polar orthorhombic (Pca21) ZrO2 with Be on 6.25% of the cation sites and compensating vacancies on 3.12% of the O sites, stress-free, one quasi-random Zr30Be2O62 cell by PBEsol (remark: not checked against measurements) => Hill bulk modulus 187 GPa, Hill shear modulus 88 GPa
tetragonal (P42/nmc) HfO2 with Sn on 12.5% of the cation sites, stress-free, one quasi-random Hf28Sn4O64 cell by r²SCAN+rVV10 (remark: not checked against measurements; the tetragonal cell is distorted, and is tetragonal only on average) => Hill bulk modulus 190 GPa, Hill shear modulus 62 GPa